r2SCAN+rVV10 run on ZrCl4 on hydroxyl-covered α-Al2O3 (0001) with μ1-OH and bridging OH densities of 5.1 and 5.1 nm⁻², respectively, adsorbed as the whole molecule, 0.73 per square nanometre (remark: a bond of the surface opens) finished: shortest bond from adsorbate Zr to surface O = 2.32 Å, shortest hydrogen bond (O-H···Cl, from the surface's H to the acceptor) = 2.18 Å, largest change in Zr-Cl bond length on adsorption = 0.146 Å
r2SCAN+rVV10 run on Zr(NMe2)4 adsorbed on bare Cu2O(111), coverage 0.81 per nm², intact finished: shortest bond from adsorbate Zr to surface O = 2.10 Å, shortest bond from adsorbate N to surface Cu = 1.91 Å, largest change in Zr-N bond length on adsorption = 0.353 Å, largest change in C-N bond length on adsorption = 0.035 Å, largest change in C-H bond length on adsorption = -0.011 Å